Simulation summary

Q: What does ωB97M-V//ωB97X-D3(BJ) give for gaseous IrBr(CO)2 (name: bromodicarbonyliridium)?
A: The proportion of Ir 5d character in the extra electron's orbital in the optimised anion structure is 38 %, the proportion of C 2p character in the extra electron's orbital in the optimised anion structure is 20 %, the proportion of C 2s character in the extra electron's orbital in the optimised anion structure is 15 %, the proportion of O 2p character in the extra electron's orbital in the optimised anion structure is 9 %, the proportion of Br 4p character in the extra electron's orbital in the optimised anion structure is 9 % and the fraction of the relaxed anion's excess-electron orbital outside the occupied free-atom shells is 9 %.

Q: What does r2SCAN+rVV10 give for a surface O atom (bonded to H, Ga and In; 0.3 Å below the surface's top heavy atom; one of 2 alike) of amorphous InGaZnO4 with a surface OH density of 6.9 nm⁻² (remark: one small patch, and a learned potential made the glass; the surface is metastable, as it has a lower form)?
A: The length of the O–H bond is 0.96 Å, the length of the O–Ga bond is 1.95 Å and the length of the O–In bond is 2.11 Å.

Q: What does r2SCAN ΔSCF on r2SCAN+rVV10 geometries give for a surface Ti atom (bonded to 5 N, and to Sn of the adsorbate; 0.1 Å below the adsorbate-free surface's top heavy atom) beside reacted Sn(NMe2)4 (split into C6H18N3Sn (on Ti) and C2H6N (on Ti)) on clean TiN(100) (θ = 0.86 nm⁻²) (remark: its lab check passed, but had no case like this; its calibration, in a metal, may not carry over; other products may be lower)?
A: The Ti 2p3/2 core-level binding energy relative to E_F (calibrated against one experimental peak) is 454.70 eV.

Q: What does DD-r2SCAN give for W on the Zr site (W_Zr) in monoclinic zirconium oxide (space group P21/c, #14) (μ_tot(q = +2) = 0 μB, μ_tot(q = +1) = 1 μB)?
A: The (2+/+) CTL above the VBM is 3.23 eV and the (2+/+) CTL below the CBM is 2.78 eV.

Q: What does ωB97M-V/SMD//B3LYP-D4 with 12 explicit outer waters give for aqueous [Zn(C10H12N2O8)]²⁻ (octahedral, singlet, ligand bound by 2 amine N and 4 carboxyl O; ligand, in any protonation state: ethylenediaminetetraacetate)?
A: The combined IAO charge of all outer-sphere H2O molecules is -0.68 e.

Task: estimate the r2SCAN + Boltzmann transport with a constant mean free path result for tetragonal Ta5GeB2 (space group I4/mcm, #140) (r2SCAN lattice parameters and atomic positions) (remark: this method missed its lab check).
Answer: 295 K Hall concentration (unsigned, from the mean Hall coefficient) 1.38 ×10²² cm⁻³ and carrier Hall mobility normalised to a mean free path of 1 nm at 295 K 2.36 cm2/V·s

Task: estimate the r2SCAN+rVV10 result for w-GaN:Nd with Nd at 33.3% of cation sites (fully relaxed, single Ga32Nd16N48 SQS).
Answer: unit-cell volume per cation site 27.61 Å³, c/a lattice parameter ratio 1.592 and ū (cell-averaged internal parameter) 0.3838

Q: What does r²SCAN give for P on the Si site (P_Si) in β-trisilicon tetranitride (in the q = -1 charge state) (remark: such values missed their lab check)?
A: The ΔE_B(Si 2p) w.r.t. perfect bulk (initial-state approx., 1 atom, 3.5 Å from defect center) is -1.50 eV, the ΔE_B(N 1s) w.r.t. perfect bulk (initial-state approx., 1 atom, 3.6 Å from defect center) is -0.78 eV, the ΔE_B(Si 2p) w.r.t. perfect bulk (initial-state approx., 1 atom, 3.6 Å from defect center) is -1.52 eV, the ΔE_B(N 1s) w.r.t. perfect bulk (initial-state approx., 1 atom, 3.7 Å from defect center) is -0.32 eV, the ΔE_B(N 1s) w.r.t. perfect bulk (initial-state approx., 1 atom, 4.0 Å from defect center) is -0.71 eV and the mean initial-state N 1s binding energy shift of 2 atoms at 4.8 Å from the defect centre, relative to the pristine crystal is -0.74 eV.

Q: What does a collision-limit estimate on PBE0-D3(BJ) give for the gas-phase reaction VCl2 → VCl + Cl (remark: not checked against measurements)?
A: The log10 of the upper limit to the high-pressure-limit rate constant (s⁻¹) at 200 °C is -33.6, the log10 of the upper limit to the high-pressure-limit rate constant (s⁻¹) at 300 °C is -24.8 and the log10 of the upper limit to the high-pressure-limit rate constant (s⁻¹) at 400 °C is -18.6.

Task: estimate the r2SCAN+rVV10//rev-vdW-DF2 result for *CH3NCHO + *O → *CH3NCO + *OH on Cu(111) (remark: the same calculation in rev-vdW-DF2 missed its lab check).
Answer: E_act vs. separately adsorbed reactants 1.60 eV

Q: What does HSE06 give for Cd on Al's site in GaAl7N8 (space group Cm) (an ordered alloy, on the 2a site with 4 N neighbours at a mean 1.90 Å) (remark: a lower state may be missing; the host's gap may be too narrow; not checked against measurements)?
A: The (+/0) CTL above the VBM is 0.23 eV, the (+/0) CTL below the CBM is 5.00 eV, the (0/-) CTL above the VBM is 0.93 eV and the (0/-) CTL below the CBM is 4.30 eV.

Task: estimate the ωB97X-D3(BJ) result for gaseous TaH2Cl3⁺ (doublet, rearranged, cation of: trichlorodihydridotantalum).
Answer: Hirshfeld ρ_s per H atom 0.03, lowest Hirshfeld spin population (N_α − N_β) on one Cl atom 0.01 and highest chlorine atomic spin population (Hirshfeld) 0.03

Task: estimate the PBE0-D3(BJ) result for gaseous Zn(acac)2(NH3) (acac: acetylacetonato).
Answer: magnitude of the dipole moment 2.42 D, ε_HOMO -6.15 eV, calculated frontier orbital energy gap 5.42 eV, zero-point vibrational correction 690.8 kJ mol⁻¹, standard molar entropy S°_m(298 K) 641 J/(mol K) and harmonic wavenumber of the most intense infrared absorption 1658 cm-1

Task: estimate the ωB97M-V/SMD//B3LYP-D4 result for the aqueous oxidation of the Si-H bond of Si(OSiH3)(SiH3)2-H (a cluster model of silicon's native oxide) by H2O2 (multistep oxidation in 1 M etchant with 3 extra explicit solvent waters) (remark: this method missed its lab check).
Answer: largest free energy barrier at 25 °C measured from the reactants or any preceding minimum 128.6 kJ mol⁻¹, log10 of the Eyring rate constant per bond (s⁻¹) at 25 °C and 1 M etchant -9.7 and log_10 of the second-order transition-state theory rate constant per bond in M⁻¹ s⁻¹ (25 °C, dilute limit) -9.7

Task: estimate the RPBE + a Boltzmann size-effect model result for Ta3AlC2 MAX phase (single-crystalline, specularity parameter p = 0, average over crystal orientations) (remark: not checked against measurements; its bulk resistivity comes from a calculation that missed its lab check).
Answer: film resistivity ρ at t = 5 nm, T = 295 K 93.4 μΩ·cm, film resistivity ρ at t = 10 nm, T = 295 K 63.8 μΩ·cm, film resistivity ρ at t = 20 nm, T = 295 K 47.0 μΩ·cm and film resistivity ρ at t = 50 nm, T = 295 K 35.8 μΩ·cm

Q: What does RPBE on r2SCAN geometries give for Ru on the Nb site (Ru_Nb) in hexagonal niobium mononitride (NbN) (space group P-6m2, #187) (remark: not checked against measurements)?
A: The Ru impurity formation energy, referenced to bulk Ru and bulk Nb is 3.51 eV.

Task: estimate the HISS result for an interstitial N2 molecule in amorphous In-Ga-Zn oxide (In:Ga:Zn = 4:1:1) (at a site beside a void where it rests at charge 0 as an N2 molecule, with N bonded to In at 2.41 Å, and N bonded to no metal, Fermi level at the conduction band minimum, against N2 gas) (remark: a learned potential made the glass; not checked against measurements; without dispersion; one site in one model).
Answer: E_form, charge state 0 0.80 eV

Task: estimate the r2SCAN molecular dynamics result for a lattice O atom given an initial recoil energy in aluminium oxide (Al2O3) (corundum lattice, primary knock-on atom with 4 bonds to Al, 190-atom simulation cell at 0 K, initial velocity along [-0.2 -0.8 1 -0.17], 61° off the direction of a bond partner, impact parameter 0.9 Å for the Al atom 3.1 Å ahead, one run at a recoil energy of 24.8 eV).
Answer: time to peak potential energy 47.2 fs, recoil atom displacement at peak potential energy 2.57 Å, d_min(Al–Al) reached in the cell 2.37 Å, minimum Al–O distance reached in the cell 1.47 Å and d_min(O–O) reached in the cell 1.34 Å

Q: What does r2SCAN + SOC give for orthorhombic TiRuSi (space group Ima2, #46) (crystal structure from r2SCAN, cell edges c, a, b in order of increasing length)?
A: The G/A (ballistic) across (001) is 0.148 ×10¹⁵ S/m², the G/A (ballistic) across (100) is 0.309 ×10¹⁵ S/m², the G/A (ballistic) across (010) is 0.120 ×10¹⁵ S/m², the G/A (ballistic) across (110) is 0.282 ×10¹⁵ S/m², the G/A (ballistic) across (101) is 0.242 ×10¹⁵ S/m² and the G/A (ballistic) across (011) is 0.153 ×10¹⁵ S/m².

Q: What does PBEsol ΔSCF on r2SCAN+rVV10 geometries give for a C atom (in C10H8Ru; bonded to H, 2 C and Ru; C-C 1.42 to 1.45 Å, C-Ru 2.21 Å; one of 4 alike) of reacted RuCp2 (split into C10H8Ru (on Ir) and 2 × H (on Ir)) on adsorbate-free Ir(111) (θ = 0.98 nm⁻²) (remark: its lab check passed, but had no case like this; other products may be lower)?
A: The C 1s core-level binding energy relative to E_F (calibrated against one experimental peak) is 284.48 eV.

Q: What does PBEsol give for scandium-doped Hf0.5Zr0.5O2 in the polar Pca2_1 phase, Sc on 6.25% of cation sites with compensating V_O on 1.56% of O sites ((001) film, +2% biaxial strain, Hf15Zr15Sc2O63 SQS cell, homogeneous polarization switching via the tetragonal phase) (remark: not checked against measurements; the tetragonal structure is distorted)?
A: The energy of the switched state relative to the initial state, with the dopant sites unchanged is 6.2 meV per formula unit and the ½ΔP on switching, c-axis component is 43.9 μC/cm2.

Task: estimate the transition-state theory on rev-vdW-DF2//r2SCAN+rVV10 result for the reaction O-H* + Hf(NEtMe)4 → O-Hf(NEtMe)3* + HNEtMe (Hf(NEtMe)4 = tetrakis(ethylmethylamido)hafnium) at a full inhibitor layer of butanethiol (bound by BuSH + OH* → C4H9S* + H2O; 3.3 per nm²), less one molecule per cell, on OH-terminated amorphous HfO2 (6.7 OH nm⁻²) (surface cell area 1.19 nm², p = 10 Pa) (remark: not checked against measurements; one patch of a glass that a learned potential made; with estimated vibrations).
Answer: log10 of the net turnover frequency in s⁻¹ at 150 °C, neglecting competing reactions 3.0, log10 of the net turnover frequency in s⁻¹ at 250 °C, neglecting competing reactions 1.4 and log10 of the net turnover frequency in s⁻¹ at 350 °C, neglecting competing reactions 0.3

Q: What does r2SCAN ΔSCF on r2SCAN+rVV10 geometries give for a C atom (bonded to 3 H and O; C-O 1.40 Å; one of 2 alike) of intact adsorbed Hf(OMe)4 on Mo(110)-(2×1)-O (θ = 1/2, 3-fold hollow sites) (θ = 0.89 nm⁻²) (remark: not checked against measurements; the hole is probably overscreened in this small cell)?
A: The core-level C 1s binding-energy shift (relative to C bonded to 3 H and O in gaseous Hf(OMe)4, after adding the adsorbate-free surface's work function) is -0.45 eV and the final-state (screening) part of the C 1s shift (relative to C bonded to 3 H and O in gaseous Hf(OMe)4, after adding the adsorbate-free surface's work function) is -1.33 eV.

Q: What does PBEsol + Boltzmann transport with a constant mean free path give for Nb3Au2 (space group I4/mmm) (r2SCAN structure) (remark: the same calculation in r2SCAN missed its lab check)?
A: The ordinary Hall effect (OHE) coefficient in a weak a-axis magnetic field at 295 K (negative for electrons) is 1.32 ×10⁻¹⁰ m³/C, the weak-field ordinary Hall constant at 295 K for a c-axis field (positive if hole-like) is 1.41 ×10⁻¹⁰ m³/C and the orientation-averaged normal Hall coefficient at 295 K (low field, negative for n-type conduction) is 1.35 ×10⁻¹⁰ m³/C.